Calculated properties

gallium arsenide (GaAs) [F-43m], Ga-site Ni at the 30° As-core Shockley partial, Burgers vector 1/6⟨112⟩, line along ⟨110⟩, glide plane (111), core structure: glide set, with its core atoms paired along the line, one defect per 16.0 Å of line by r²SCAN → distance between Ni and its closest neighboring atom at the core, charge -1 2.37 angstrom, Löwdin atomic charge of Ni at the dislocation core (defect charge state -1) 0.77 e, Hirshfeld moment on the Ni atom at the dislocation core (q = -1) 1.20 μ_B, distance from the dislocation core center to the most stable site, q = -1 1.8 angstrom, excess Voronoi volume, in the undecorated dislocation core, of the lowest-energy site for defect charge -1 8.4 %